First-principles data

h-BN in P6₃/mmc, beryllium-vacancy pair (Be_B–Va_N), at the measured lattice, charge +1, spin 1/2, about Cs symmetry, nucleus: B with 3 N at 1.42 to 1.45 Å, 2.53 Å from the atom with the most spin; r2SCAN on HSE06 geometries (remark: this charge is never the stable one); ¹¹B quadrupolar coupling constant C_Q 3.71 MHz; spin density integrated over the atom's Voronoi cell 0.007 electrons